DFT results

PBEsol run on Sc3GaO6 (R3) finished: density = 4.515 g/cm³, mean distance to the nearest neighbour = 2.006 Å, lattice constant a = 5.236 Å, lattice constant c = 13.97 Å, mean distance from the Sc site to its 6 nearest neighbours = 2.115 Å
PBEsol run on ordered BeZn0.5Cd1.5O3 (P1) finished: density = 6.163 g/cm³, mean distance to the nearest neighbour = 1.811 Å, lattice constant a = 5.561 Å, lattice constant b = 5.584 Å, lattice constant c = 5.601 Å, mean distance from the O site to its first shell of neighbours = 1.960 Å
r2SCAN run on cubic perovskite NaTaO3, +3% biaxial strain parallel to (001) finished: calculated band gap = 2.6 eV [experiment: unstrained NaTaO3 (perovskite, Pnma): band gap = 4.0 eV (powder, solid-state synthesis at 850 °C)]
PET-OMAD-S (machine-learned potential) run on AuCu2I3 (P3m1) finished: volume = 28 Å³ per atom